* SiC [F4̄3m], interstitial Li at the full screw dislocation core, Burgers vector 1/2⟨110⟩, line along ⟨110⟩, core structure: glide set, reconstructed with a double period, one defect per 12.3 Å of line: DFT (r2SCAN) shortest bond length of Li at the dislocation core in the +1 charge state 1.93 Å, Loewdin partial charge of the lithium atom at the dislocation core, for overall defect charge +1 0.79 e, distance of the lowest-energy site from the dislocation core centre, charge state +1 1.4 Å, excess Voronoi volume, in the undecorated dislocation core, of the lowest-energy site for defect charge +1 2.7 %